Formula; Symmetry; Method; Remark; ΔEf [eV/atom]; observed
monoclinic copper cobalt tin selenide (Cu2CoSnSe4); C2, no. 5; DFT-LDA; doubtful: it includes the strain energy of another functional's geometry; -0.1; -
tetragonal Pb-Sn compound PbSn; P4/mmm, no. 123; r2SCAN meta-GGA; -; 0.2; -
rock-salt TaC; Fm-3m, no. 225; GGA-PBE; -; -0.7; formation enthalpy = -34.6 kcal/mol, or -0.75 eV/atom (298 K)
orthorhombic hafnium silicide (HfSi); Cmcm, no. 63; GGA-PBE; -; -0.4; HfSi (Pnma): formation enthalpy = -34 kcal/mol, or -0.737 eV/atom (298 K, listed as formation energy)
orthorhombic barium hafnium chromium oxide (BaHfCr2O7); Imma, no. 74; GGA-PBEsol; -; -2.4; -
rhombohedral lithium copper fluoride (Li3CuF6); R-3, no. 148; SevenNet-0 (machine-learned potential); -; -2.3; -
spinel Y2CaS4; -; GGA-PBEsol; doubtful: it includes the strain energy of another functional's geometry; -2.2; -
cubic Cd-Zn-Sn compound CdZn2Sn; F-43m, no. 216; DFT-LDA; doubtful: it includes the strain energy of another functional's geometry; 0.2; -